DFT results

| Crystal | Symmetry | System | Theory | Remark | Result |
|---|---|---|---|---|---|
| perovskite KTO | - | under biaxial strain of +1.5% in the (110) plane | DFT (PBEsol) | - | energy relative to the unstrained structure 6.671 meV/atom; mean in-plane normal stress in the tension-positive convention 5.734 GPa |
| Ru2N | Pnnm | on the lattice of Ru2C | OFR2 | - | density of states within about 0.4 eV of the Fermi energy 0.874 states/eV per atom |
| monoclinic HgMn2SeTe2 | Cm, monoclinic | - | AM05 | not the ground state | largest local spin magnetic moment μ_spin 4.314 μ_B |
| tetragonal SnCdZn2Pd4 | P4/mmm, tetragonal | - | DFT (PBEsol) | without LO-TO splitting | highest-frequency Γ mode without LO–TO splitting 198 1/cm |
| Si2CGe | P3m1 | - | vdW-DF3-opt1 | - | density of states within about 0.2 eV of the Fermi energy 0.222 states/eV per atom; mean Fermi speed 4.871 10⁵ m/s |
| Nb3TiCN2 | Immm | - | MACE-MPA-0 (machine-learned potential) | - | arithmetic mean of the Voigt and Reuss shear moduli 122.0 GPa; Young's modulus (Voigt–Reuss–Hill average) 319.0 GPa; Poisson's ratio (Voigt–Reuss–Hill average) 0.307; longitudinal wave speed cL in a polycrystal 7.745 km s⁻¹; S-wave velocity of the polycrystalline material 4.083 km s⁻¹; Debye temperature from elastic constants 595.6 K |
| orthorhombic YHS2 | Pmn21, orthorhombic | - | r2SCAN+rVV10 | - | volume per atom 21.4 Å^3/atom |
| trigonal TiZrGeS6 | P3m1, trigonal | - | DFT (PBEsol) | doubtful: it includes the strain energy of another functional's geometry | formation energy per atom -1.09 eV/atom |